Calculated properties

| crystal | symmetry | functional | density of states within about 0.2 eV of the Fermi energy [states/eV per atom] | Fermi-surface average of v_F [10⁵ m/s] |
|---|---|---|---|---|
| cadmium metal | I4/mmm | DFT (PBEsol) | 0.297 | 14.64 |